Simulation summary

Cd10SSeTe8 [C2/m, no. 12] was studied in PBEsol, where its density of states within about 0.4 eV of the Fermi energy equals 0.361 states/eV per atom.